Zn-doped SiGe (F-43m, 7.3×10²⁰ cm⁻³, 3.12% of Ge sites substituted), atomically ordered alloy, neutral dopants on a regular lattice, r2SCAN cell of the dopant-free crystal by r2SCAN (remark: the same calculation in HSE06 missed its lab check) -> spin-orbit correction to the optical mass of the rigid-band host at equal hole concentration 5 %